r²SCAN gives EuZn2P2 [No. 164] a ρλ figure of merit along the worst transport axis of 338 ×10⁻¹⁶ Ω m² and a current spin polarization of 100 %.
r²SCAN gives Zr2Fe5SiB2 [No. 6] a ρλ figure of merit along the worst transport axis of 83.6 ×10⁻¹⁶ Ω m² and a current spin polarization of 49 %.
r²SCAN gives La4Ni2Au [Cc] a ρλ figure of merit along the worst transport axis of 36.0 ×10⁻¹⁶ Ω m².
r²SCAN gives PtAsS [No. 29] a ρλ figure of merit along the worst transport axis of 32.3 ×10⁻¹⁶ Ω m².